DFT results

rhombohedral NaPaAs₂ [R3̄m]; r2SCAN+rVV10; electron density of states mass: 13 m_e; effective density of conduction states at 300 K: 1.2e+21 per cm³; distance to the next conduction band: 0.06 eV; hole mass: 1.1 m_e; hole density of states mass: 8.9 m_e; effective density of valence states at 300 K: 6.7e+20 per cm³
cubic Li₃NbS₄ [I4̄3m]; HSE06; calculated least direct gap: 2.28 eV; calculated band gap with spin-orbit coupling: 2.24 eV
monoclinic Pd₅As [C2/m]; r2SCAN; unscreened plasma energy of free electrons: 3.55 eV; least unscreened plasma energy over polarisations: 3.38 eV; plasmonic quality −ε1/ε2 at 633 nm: 0.39; sunlight absorbed by an opaque piece: 35 %; daylight through a 10 nm film: 24 %; width of hyperbolic range: 0.00 eV
orthorhombic TlSrAlF₆ [Imma]; r2SCAN; electron mass (along a): 0.62 m_e; electron mass (along c): 1.2 m_e; electron mass (along b): 1.3 m_e